Relaxed structures from a DFT study of CF2 adsorbed on bare IrO2(110)

They can include metastable forms and reference structures, such as a clean host or a free molecule. Learned potentials proposed many of the starting structures, and made any amorphous part.

A slab (CF2Ir36O72), relaxed in r2SCAN+rVV10 with the first 36 atoms held:
111
Lattice="11.395 0 0 -4.3741 10.5221 0 0 0 26" pbc="T T F"
O 0 0 5
O 8.767 1.754 5
O 6.139 3.507 5
O 3.51 5.261 5
O 0.882 7.015 5
O -1.746 8.768 5
O 2.398 0.747 6.21
Ir 4.383 0.877 6.21
Ir 10.081 0.877 6.21
O 6.369 1.006 6.21
O -0.23 2.501 6.21
Ir 1.755 2.631 6.21
Ir 7.453 2.631 6.21
O 3.741 2.76 6.21
O 8.537 4.255 6.21
Ir -0.873 4.384 6.21
Ir 4.824 4.384 6.21
O 1.113 4.513 6.21
O 5.908 6.008 6.21
Ir 2.196 6.138 6.21
Ir 7.894 6.138 6.21
O -1.516 6.267 6.21
O 3.28 7.762 6.21
Ir -0.432 7.891 6.21
Ir 5.266 7.891 6.21
O 7.251 8.021 6.21
O 0.652 9.516 6.21
Ir -3.06 9.645 6.21
Ir 2.638 9.645 6.21
O 4.623 9.774 6.21
O 0 0 7.419
O 8.767 1.754 7.419
O 6.139 3.507 7.419
O 3.51 5.261 7.419
O 0.882 7.015 7.419
O -1.746 8.768 7.419
O 4.226 0.641 8.112
O 1.634 2.462 8.125
O -1.028 4.169 8.125
O 7.748 5.92 8.128
O 5.126 7.665 8.125
O 2.528 9.469 8.125
O 6.732 1.556 9.261
Ir 3.037 1.679 9.328
O 4.11 3.306 9.261
Ir 0.389 3.439 9.337
O 1.473 5.062 9.267
Ir 9.155 5.189 9.349
O -1.158 6.813 9.275
Ir 6.533 6.938 9.349
O 7.618 8.561 9.275
Ir 3.908 8.694 9.337
O 4.991 10.318 9.267
Ir 1.267 10.464 9.328
O 1.94 0.057 9.43
Ir 8.716 1.676 9.368
O -0.691 1.806 9.45
Ir 6.089 3.433 9.372
Ir 3.459 5.184 9.368
Ir 0.826 6.94 9.361
O 2.816 7.07 9.45
Ir -1.796 8.693 9.372
O 0.19 8.828 9.43
Ir 6.973 10.442 9.361
O 8.074 3.56 9.457
O 5.445 5.315 9.456
O 4.415 0.924 10.521
O 1.818 2.724 10.544
O 2.7 9.739 10.544
O -0.83 4.451 10.564
O 7.942 6.21 10.58
O 5.311 7.956 10.564
O 8.633 1.576 11.319
O 6.013 3.319 11.328
O 3.398 5.069 11.319
O 0.744 6.784 11.309
O -1.859 8.598 11.341
O 6.862 10.305 11.308
O 2.245 0.606 12.329
O 0.58 9.321 12.329
Ir 1.635 2.477 12.435
Ir 2.542 9.476 12.435
Ir 9.958 0.722 12.546
O -0.349 2.349 12.459
O 8.416 4.087 12.504
Ir -0.997 4.229 12.466
O 5.799 5.832 12.504
Ir 2.101 5.965 12.546
Ir 7.784 5.973 12.487
O 3.186 7.594 12.459
Ir -0.478 7.732 12.534
Ir 5.17 7.718 12.466
Ir -3.19 9.541 12.534
Ir 4.224 0.637 12.563
Ir 7.323 2.447 12.565
Ir 4.705 4.194 12.565
O 0.997 4.352 12.642
O 4.518 9.605 12.642
O 6.231 0.809 12.687
O 3.612 2.556 12.687
O -1.624 6.121 12.684
O 7.158 7.864 12.684
O 8.685 1.634 13.714
O 6.047 3.369 13.729
O 3.432 5.14 13.714
O 0.842 6.917 13.7
O 6.946 10.447 13.7
O -1.589 9.004 13.821
C -0.827 10.146 14.256
F 2.727 0.354 15.037
F 0.163 9.67 15.037

A slab (CF2Ir36O72), relaxed in r2SCAN+rVV10 with the first 36 atoms held:
111
Lattice="11.395 0 0 -4.3741 10.5221 0 0 0 26" pbc="T T F"
O 0 0 5
O 8.767 1.754 5
O 6.139 3.507 5
O 3.51 5.261 5
O 0.882 7.015 5
O -1.746 8.768 5
O 2.398 0.747 6.21
Ir 4.383 0.877 6.21
Ir 10.081 0.877 6.21
O 6.369 1.006 6.21
O -0.23 2.501 6.21
Ir 1.755 2.631 6.21
Ir 7.453 2.631 6.21
O 3.741 2.76 6.21
O 8.537 4.255 6.21
Ir -0.873 4.384 6.21
Ir 4.824 4.384 6.21
O 1.113 4.513 6.21
O 5.908 6.008 6.21
Ir 2.196 6.138 6.21
Ir 7.894 6.138 6.21
O -1.516 6.267 6.21
O 3.28 7.762 6.21
Ir -0.432 7.891 6.21
Ir 5.266 7.891 6.21
O 7.251 8.021 6.21
O 0.652 9.516 6.21
Ir -3.06 9.645 6.21
Ir 2.638 9.645 6.21
O 4.623 9.774 6.21
O 0 0 7.419
O 8.767 1.754 7.419
O 6.139 3.507 7.419
O 3.51 5.261 7.419
O 0.882 7.015 7.419
O -1.746 8.768 7.419
O 4.247 0.671 8.124
O 1.62 2.421 8.123
O -0.986 4.208 8.125
O 7.759 5.935 8.123
O 5.146 7.718 8.125
O 2.495 9.44 8.123
O 6.741 1.563 9.28
Ir 3.029 1.69 9.342
O 4.113 3.316 9.28
Ir 0.403 3.441 9.335
O 1.485 5.069 9.283
Ir 9.156 5.204 9.342
O -1.154 6.822 9.29
Ir 6.547 6.944 9.342
O 7.624 8.567 9.29
Ir 3.905 8.708 9.335
O 4.992 10.332 9.282
Ir 1.28 10.461 9.342
O 1.943 0.063 9.447
Ir 8.725 1.69 9.368
O -0.683 1.817 9.439
Ir 6.097 3.444 9.367
O 8.083 3.573 9.425
Ir 3.469 5.197 9.368
O 5.453 5.328 9.425
Ir 0.836 6.949 9.371
O 2.822 7.081 9.439
Ir -1.79 8.703 9.372
O 0.196 8.834 9.447
Ir 6.978 10.454 9.371
O -0.824 4.453 10.546
O 5.31 7.963 10.546
O 4.446 0.97 10.563
O 1.812 2.712 10.557
O 7.872 6.104 10.573
O 2.691 9.729 10.557
O 8.672 1.61 11.321
O 6.042 3.363 11.322
O 3.414 5.118 11.321
O 0.787 6.873 11.324
O -1.84 8.627 11.325
O 6.927 10.38 11.324
Ir -0.966 4.232 12.441
Ir 5.161 7.746 12.441
O 2.304 0.602 12.527
Ir 4.284 0.727 12.468
O -0.324 2.355 12.514
Ir 1.658 2.479 12.461
O 8.457 4.089 12.495
O 5.786 5.871 12.495
O 3.181 7.62 12.514
O 0.553 9.374 12.527
Ir 2.535 9.497 12.461
Ir 9.982 0.729 12.554
O 6.27 0.861 12.605
Ir 7.356 2.482 12.552
O 3.645 2.612 12.605
Ir 4.724 4.237 12.552
O 1.015 4.365 12.596
Ir 2.097 5.99 12.554
Ir 7.794 5.988 12.611
O -1.593 6.112 12.591
Ir -0.527 7.745 12.555
O 7.138 7.89 12.591
Ir -3.159 9.5 12.555
O 4.524 9.627 12.596
O 8.679 1.626 13.716
O 6.071 3.407 13.72
O 3.426 5.131 13.716
O 0.804 6.899 13.717
O -1.843 8.623 13.722
O 6.944 10.406 13.717
C 7.723 5.882 14.478
F 8.569 5.249 15.231
F 6.813 6.42 15.231

A slab (CF2Ir36O72), relaxed in r2SCAN+rVV10 with the first 36 atoms held:
111
Lattice="11.395 0 0 -4.3741 10.5221 0 0 0 26" pbc="T T F"
O 0 0 5
O 8.767 1.754 5
O 6.139 3.507 5
O 3.51 5.261 5
O 0.882 7.015 5
O -1.746 8.768 5
O 2.398 0.747 6.21
Ir 4.383 0.877 6.21
Ir 10.081 0.877 6.21
O 6.369 1.006 6.21
O -0.23 2.501 6.21
Ir 1.755 2.631 6.21
Ir 7.453 2.631 6.21
O 3.741 2.76 6.21
O 8.537 4.255 6.21
Ir -0.873 4.384 6.21
Ir 4.824 4.384 6.21
O 1.113 4.513 6.21
O 5.908 6.008 6.21
Ir 2.196 6.138 6.21
Ir 7.894 6.138 6.21
O -1.516 6.267 6.21
O 3.28 7.762 6.21
Ir -0.432 7.891 6.21
Ir 5.266 7.891 6.21
O 7.251 8.021 6.21
O 0.652 9.516 6.21
Ir -3.06 9.645 6.21
Ir 2.638 9.645 6.21
O 4.623 9.774 6.21
O 0 0 7.419
O 8.767 1.754 7.419
O 6.139 3.507 7.419
O 3.51 5.261 7.419
O 0.882 7.015 7.419
O -1.746 8.768 7.419
O 4.272 0.699 8.128
O 1.617 2.434 8.123
O -1.003 4.189 8.129
O 7.767 5.936 8.123
O 5.141 7.721 8.128
O 2.481 9.413 8.123
O 6.742 1.551 9.271
Ir 3.025 1.689 9.335
O 4.113 3.313 9.264
Ir 0.398 3.448 9.348
O 1.486 5.068 9.31
Ir 9.171 5.199 9.348
O -1.141 6.822 9.307
Ir 6.538 6.95 9.334
O 7.62 8.577 9.27
Ir 3.894 8.707 9.344
O 4.98 10.33 9.27
Ir 1.287 10.446 9.344
O 1.938 0.064 9.43
Ir 8.722 1.689 9.361
O -0.689 1.821 9.435
Ir 6.098 3.437 9.357
O 8.083 3.572 9.436
Ir 3.472 5.19 9.362
O 5.455 5.322 9.425
Ir 0.841 6.946 9.426
Ir -1.789 8.701 9.358
Ir 6.971 10.457 9.357
O 2.827 7.07 9.457
O 0.193 8.829 9.454
O 5.323 7.974 10.547
O 4.435 0.959 10.552
O 1.801 2.695 10.557
O -0.812 4.476 10.578
O 7.944 6.217 10.556
O 2.603 9.602 10.574
O 8.66 1.61 11.306
O 6.046 3.352 11.298
O 3.43 5.085 11.28
O -1.862 8.629 11.293
O 6.9 10.392 11.299
O 0.767 6.878 11.47
Ir 4.282 0.727 12.45
Ir 5.155 7.752 12.441
O 2.29 0.607 12.488
Ir 9.964 0.74 12.538
O -0.338 2.365 12.511
Ir 1.648 2.482 12.455
Ir 7.352 2.479 12.539
O 8.431 4.114 12.504
Ir -0.98 4.245 12.488
Ir 4.741 4.219 12.524
O 5.802 5.865 12.485
Ir 7.778 5.99 12.455
O 3.202 7.613 12.516
O 0.519 9.386 12.535
Ir -3.201 9.521 12.529
Ir 2.528 9.493 12.533
O 6.268 0.853 12.572
O 3.645 2.605 12.583
Ir -0.644 7.815 12.618
O 7.131 7.884 12.581
O 4.508 9.636 12.563
O 1.019 4.345 12.692
Ir 2.165 5.957 12.681
O -1.653 6.136 12.668
O 8.69 1.658 13.702
O 6.064 3.386 13.696
O 3.511 5.079 13.736
O -1.932 8.701 13.728
O 6.919 10.417 13.697
C 1.281 6.6 14.278
O 0.226 7.241 14.353
F 2.469 9.358 14.437
F 1.805 6.304 15.448

A slab (CF2Ir36O72), relaxed in rev-vdW-DF2 with the first 36 atoms held:
111
Lattice="11.4679 0 0 -4.4021 10.5894 0 0 0 26.1664" pbc="T T F"
O 0 0 5.032
O 8.823 1.765 5.032
O 6.178 3.529 5.032
O 3.533 5.295 5.032
O 0.888 7.06 5.032
O -1.757 8.824 5.032
O 2.413 0.752 6.25
Ir 4.411 0.883 6.25
Ir 10.146 0.883 6.25
O 6.41 1.012 6.25
O -0.232 2.517 6.25
Ir 1.766 2.648 6.25
Ir 7.501 2.648 6.25
O 3.765 2.778 6.25
O 8.592 4.282 6.25
Ir -0.879 4.412 6.25
Ir 4.855 4.412 6.25
O 1.12 4.542 6.25
O 5.946 6.046 6.25
Ir 2.21 6.177 6.25
Ir 7.944 6.177 6.25
O -1.526 6.307 6.25
O 3.301 7.812 6.25
Ir -0.435 7.941 6.25
Ir 5.3 7.941 6.25
O 7.297 8.072 6.25
O 0.656 9.577 6.25
Ir -3.08 9.707 6.25
Ir 2.655 9.707 6.25
O 4.653 9.837 6.25
O 0 0 7.467
O 8.823 1.765 7.467
O 6.178 3.529 7.467
O 3.533 5.295 7.467
O 0.888 7.06 7.467
O -1.757 8.824 7.467
O 4.235 0.618 8.179
O 1.614 2.43 8.191
O -1.054 4.166 8.192
O 7.778 5.928 8.196
O 5.139 7.685 8.192
O 2.513 9.483 8.191
O 6.766 1.553 9.311
O 4.127 3.314 9.311
O 1.474 5.08 9.316
O -1.174 6.845 9.324
O 7.659 8.603 9.324
O 5.013 10.371 9.316
Ir 3.046 1.679 9.396
Ir 8.763 1.674 9.432
Ir 0.381 3.446 9.405
Ir 6.119 3.442 9.435
Ir 3.472 5.204 9.432
Ir 9.205 5.209 9.417
Ir 0.823 6.971 9.424
Ir 6.566 6.97 9.417
Ir -1.816 8.737 9.434
Ir 3.924 8.734 9.405
Ir 1.269 10.517 9.396
Ir 7.009 10.495 9.423
O 1.942 0.043 9.509
O -0.706 1.804 9.533
O 8.116 3.569 9.539
O 5.471 5.335 9.539
O 2.824 7.1 9.533
O 0.182 8.87 9.509
O 4.436 0.918 10.601
O 1.826 2.738 10.615
O -0.838 4.476 10.638
O 5.343 8.003 10.638
O 2.715 9.796 10.615
O 7.989 6.243 10.652
O 8.675 1.568 11.397
O 6.04 3.322 11.406
O 3.408 5.082 11.397
O 0.735 6.806 11.386
O -1.885 8.632 11.416
O 6.891 10.351 11.386
O 2.24 0.589 12.427
O 0.572 9.354 12.428
Ir 1.625 2.469 12.526
Ir 2.544 9.508 12.526
Ir 10.003 0.7 12.634
O -0.368 2.345 12.579
O 8.456 4.094 12.628
Ir -1.021 4.232 12.565
O 5.825 5.85 12.628
Ir 2.097 5.976 12.634
Ir 7.818 5.987 12.584
O 3.195 7.62 12.579
Ir 5.188 7.741 12.565
Ir -0.5 7.754 12.618
Ir -3.228 9.575 12.618
Ir 4.233 0.615 12.652
Ir 7.352 2.438 12.653
Ir 4.719 4.194 12.653
O 0.982 4.35 12.742
O 4.527 9.636 12.742
O 6.251 0.782 12.781
O 3.612 2.542 12.781
O -1.653 6.134 12.781
O 7.186 7.887 12.781
O 8.718 1.611 13.809
O 6.063 3.357 13.824
O 3.431 5.139 13.809
O 0.826 6.929 13.793
O 6.969 10.482 13.793
O -1.621 9.029 13.914
C -0.851 10.183 14.359
F 2.722 0.322 15.147
F 0.141 9.698 15.147

A slab (CF2Ir36O72), relaxed in vdW-DF2 with the first 36 atoms held:
111
Lattice="11.7722 0 0 -4.5189 10.8703 0 0 0 26.8606" pbc="T T F"
O 0 0 5.165
O 9.057 1.812 5.165
O 6.342 3.623 5.165
O 3.626 5.435 5.165
O 0.911 7.247 5.165
O -1.804 9.058 5.165
O 2.477 0.772 6.416
Ir 4.528 0.906 6.416
Ir 10.415 0.906 6.416
O 6.58 1.039 6.416
O -0.238 2.584 6.416
Ir 1.813 2.718 6.416
Ir 7.7 2.718 6.416
O 3.865 2.851 6.416
O 8.82 4.396 6.416
Ir -0.902 4.529 6.416
Ir 4.984 4.529 6.416
O 1.15 4.662 6.416
O 6.104 6.207 6.416
Ir 2.269 6.341 6.416
Ir 8.155 6.341 6.416
O -1.566 6.474 6.416
O 3.389 8.019 6.416
Ir -0.446 8.152 6.416
Ir 5.44 8.152 6.416
O 7.491 8.287 6.416
O 0.674 9.831 6.416
Ir -3.161 9.964 6.416
Ir 2.725 9.964 6.416
O 4.776 10.098 6.416
O 0 0 7.665
O 9.057 1.812 7.665
O 6.342 3.623 7.665
O 3.626 5.435 7.665
O 0.911 7.247 7.665
O -1.804 9.058 7.665
O 4.373 0.672 8.403
O 1.683 2.534 8.414
O -1.056 4.313 8.416
O 8.009 6.122 8.421
O 5.3 7.927 8.416
O 2.606 9.774 8.414
O 6.954 1.61 9.583
O 4.247 3.416 9.583
O 1.523 5.23 9.586
O -1.195 7.041 9.596
O 7.872 8.846 9.596
O 5.156 10.661 9.586
Ir 3.14 1.738 9.657
Ir 9.006 1.736 9.687
Ir 0.403 3.555 9.663
Ir 6.293 3.55 9.692
Ir 3.576 5.359 9.687
Ir 9.461 5.364 9.676
Ir 0.856 7.173 9.677
Ir 6.752 7.172 9.676
Ir -1.853 8.984 9.694
Ir 4.039 8.984 9.663
Ir 1.311 10.814 9.657
Ir 7.207 10.79 9.677
O 2.006 0.061 9.754
O -0.712 1.87 9.774
O 8.344 3.683 9.78
O 5.629 5.495 9.78
O 2.912 7.307 9.774
O 0.198 9.123 9.755
O 4.555 0.945 10.894
O 1.872 2.806 10.91
O -0.863 4.591 10.934
O 8.199 6.406 10.949
O 5.482 8.212 10.934
O 2.784 10.052 10.91
O 8.928 1.646 11.708
O 6.224 3.447 11.719
O 3.524 5.252 11.708
O 0.781 7.023 11.695
O -1.912 8.895 11.735
O 7.097 10.664 11.695
O 2.319 0.643 12.786
O 0.616 9.635 12.786
O -0.352 2.446 12.942
Ir 1.694 2.574 12.877
Ir -1.021 4.383 12.917
Ir 8.053 6.188 12.938
O 3.306 7.861 12.942
Ir 5.351 7.986 12.917
Ir 2.638 9.799 12.877
Ir 4.368 0.665 13.022
Ir 10.291 0.76 12.987
Ir 7.572 2.543 13.008
O 8.708 4.244 12.995
Ir 4.872 4.345 13.008
O 6.007 6.046 12.995
Ir 2.182 6.171 12.987
Ir -0.478 7.993 12.969
Ir -3.296 9.873 12.969
O 6.442 0.839 13.143
O 3.732 2.647 13.143
O 1.037 4.503 13.095
O -1.669 6.334 13.136
O 7.401 8.137 13.136
O 4.671 9.933 13.095
O 8.973 1.69 14.185
O 6.245 3.479 14.202
O 3.547 5.31 14.185
O 0.874 7.142 14.168
O 7.171 10.795 14.167
O -1.629 9.32 14.318
C -0.866 10.464 14.764
F 2.827 0.352 15.565
F 0.152 9.994 15.565

A slab (CF2Ir36O72), relaxed in rev-vdW-DF2 with the first 36 atoms held:
111
Lattice="11.4679 0 0 -4.4021 10.5894 0 0 0 26.1664" pbc="T T F"
O 0 0 5.032
O 8.823 1.765 5.032
O 6.178 3.529 5.032
O 3.533 5.295 5.032
O 0.888 7.06 5.032
O -1.757 8.824 5.032
O 2.413 0.752 6.25
Ir 4.411 0.883 6.25
Ir 10.146 0.883 6.25
O 6.41 1.012 6.25
O -0.232 2.517 6.25
Ir 1.766 2.648 6.25
Ir 7.501 2.648 6.25
O 3.765 2.778 6.25
O 8.592 4.282 6.25
Ir -0.879 4.412 6.25
Ir 4.855 4.412 6.25
O 1.12 4.542 6.25
O 5.946 6.046 6.25
Ir 2.21 6.177 6.25
Ir 7.944 6.177 6.25
O -1.526 6.307 6.25
O 3.301 7.812 6.25
Ir -0.435 7.941 6.25
Ir 5.3 7.941 6.25
O 7.297 8.072 6.25
O 0.656 9.577 6.25
Ir -3.08 9.707 6.25
Ir 2.655 9.707 6.25
O 4.653 9.837 6.25
O 0 0 7.467
O 8.823 1.765 7.467
O 6.178 3.529 7.467
O 3.533 5.295 7.467
O 0.888 7.06 7.467
O -1.757 8.824 7.467
O 4.271 0.654 8.196
O 1.609 2.421 8.19
O -1.031 4.183 8.196
O 7.796 5.946 8.19
O 5.14 7.726 8.197
O 2.479 9.445 8.195
O 6.776 1.549 9.323
O 4.132 3.322 9.314
O 7.661 8.621 9.32
O 5.005 10.384 9.322
Ir 3.036 1.688 9.404
Ir 8.769 1.689 9.424
Ir 6.129 3.448 9.42
Ir 0.392 3.458 9.415
O 1.488 5.091 9.361
Ir 3.487 5.212 9.425
Ir 9.222 5.22 9.415
O -1.155 6.854 9.359
Ir 6.572 6.983 9.403
Ir -1.807 8.746 9.422
Ir 3.913 8.75 9.415
Ir 1.286 10.503 9.416
Ir 7.008 10.513 9.421
O 1.942 0.052 9.512
O -0.702 1.82 9.515
O 8.126 3.583 9.516
O 5.482 5.343 9.505
Ir 0.838 6.979 9.491
O 2.836 7.104 9.54
O 0.186 8.873 9.537
O 4.458 0.966 10.625
O 1.812 2.714 10.63
O -0.822 4.497 10.649
O 7.994 6.254 10.629
O 5.359 8.022 10.621
O 2.616 9.656 10.66
O 8.706 1.607 11.384
O 6.074 3.36 11.377
O 3.441 5.101 11.358
O -1.886 8.666 11.373
O 6.934 10.443 11.378
O 0.76 6.905 11.55
Ir 4.291 0.712 12.544
Ir 5.174 7.779 12.536
O 2.291 0.597 12.604
Ir 10.014 0.726 12.626
O -0.351 2.366 12.631
Ir 1.643 2.479 12.553
Ir 7.386 2.476 12.625
O 8.475 4.126 12.625
Ir 4.756 4.225 12.613
Ir -1.001 4.253 12.586
O 5.829 5.886 12.603
Ir 7.814 6.009 12.554
O 3.212 7.641 12.623
O 0.506 9.431 12.634
Ir 2.529 9.534 12.627
Ir -3.237 9.56 12.617
O 6.289 0.837 12.664
O 3.649 2.597 12.688
Ir -0.663 7.843 12.703
O 7.158 7.909 12.685
O 4.522 9.673 12.658
O 1.008 4.349 12.792
Ir 2.162 5.972 12.767
O -1.68 6.152 12.768
O 8.728 1.645 13.797
O 6.086 3.382 13.79
O 3.517 5.085 13.83
O -1.962 8.733 13.822
O 6.946 10.46 13.792
C 1.269 6.611 14.374
O 0.212 7.264 14.447
F 2.475 9.417 14.545
F 1.785 6.303 15.557

A slab (CF2Ir36O72), relaxed in vdW-DF2 with the first 36 atoms held:
111
Lattice="11.7722 0 0 -4.5189 10.8703 0 0 0 26.8606" pbc="T T F"
O 0 0 5.165
O 9.057 1.812 5.165
O 6.342 3.623 5.165
O 3.626 5.435 5.165
O 0.911 7.247 5.165
O -1.804 9.058 5.165
O 2.477 0.772 6.416
Ir 4.528 0.906 6.416
Ir 10.415 0.906 6.416
O 6.58 1.039 6.416
O -0.238 2.584 6.416
Ir 1.813 2.718 6.416
Ir 7.7 2.718 6.416
O 3.865 2.851 6.416
O 8.82 4.396 6.416
Ir -0.902 4.529 6.416
Ir 4.984 4.529 6.416
O 1.15 4.662 6.416
O 6.104 6.207 6.416
Ir 2.269 6.341 6.416
Ir 8.155 6.341 6.416
O -1.566 6.474 6.416
O 3.389 8.019 6.416
Ir -0.446 8.152 6.416
Ir 5.44 8.152 6.416
O 7.491 8.287 6.416
O 0.674 9.831 6.416
Ir -3.161 9.964 6.416
Ir 2.725 9.964 6.416
O 4.776 10.098 6.416
O 0 0 7.665
O 9.057 1.812 7.665
O 6.342 3.623 7.665
O 3.626 5.435 7.665
O 0.911 7.247 7.665
O -1.804 9.058 7.665
O 4.403 0.7 8.42
O 1.675 2.518 8.413
O -1.035 4.329 8.42
O 8.025 6.138 8.413
O 5.296 7.96 8.42
O 2.567 9.729 8.42
O 6.963 1.6 9.589
O 4.248 3.419 9.58
O 1.533 5.234 9.632
O -1.18 7.045 9.627
O 7.87 8.859 9.588
O 5.143 10.67 9.589
Ir 3.123 1.743 9.661
Ir 9.01 1.745 9.678
Ir 0.41 3.561 9.673
Ir 6.299 3.55 9.673
Ir 3.587 5.361 9.682
Ir 9.473 5.37 9.673
O 5.636 5.497 9.748
Ir 0.868 7.175 9.749
Ir 6.753 7.179 9.66
Ir -1.848 8.988 9.676
Ir 4.023 8.995 9.675
Ir 1.329 10.793 9.675
Ir 7.201 10.804 9.675
O 2.002 0.066 9.756
O -0.712 1.881 9.757
O 8.35 3.691 9.758
O 2.919 7.305 9.788
O 0.2 9.12 9.784
O 4.568 0.981 10.919
O 1.853 2.777 10.925
O -0.85 4.608 10.943
O 8.198 6.409 10.923
O 5.493 8.223 10.916
O 2.69 9.921 10.954
O 8.954 1.676 11.692
O 6.252 3.473 11.683
O 3.553 5.26 11.663
O -1.923 8.922 11.681
O 7.133 10.745 11.687
O 0.794 7.112 11.87
Ir 4.419 0.756 12.891
Ir 1.702 2.57 12.903
Ir -1.013 4.39 12.935
Ir 8.037 6.194 12.903
Ir 5.326 8.009 12.884
O 2.364 0.639 12.967
Ir 10.293 0.77 12.975
O 6.471 0.884 13.01
O -0.346 2.452 12.992
Ir 7.598 2.565 12.974
O 3.763 2.69 13.039
O 8.715 4.259 12.987
Ir 4.9 4.36 12.96
O 6.002 6.066 12.963
O 3.316 7.864 12.982
Ir -0.67 8.08 13.046
O 7.361 8.145 13.038
O 0.528 9.71 12.988
Ir -3.312 9.842 12.969
Ir 2.611 9.812 12.975
O 4.658 9.954 13.005
O 1.052 4.489 13.145
Ir 2.24 6.152 13.119
O -1.712 6.342 13.119
O 8.968 1.704 14.168
O 6.259 3.49 14.159
O 3.627 5.24 14.197
O -2.002 8.987 14.19
O 7.138 10.758 14.165
C 1.314 6.811 14.758
O 0.261 7.466 14.83
F 2.554 9.698 14.935
F 1.842 6.492 15.958
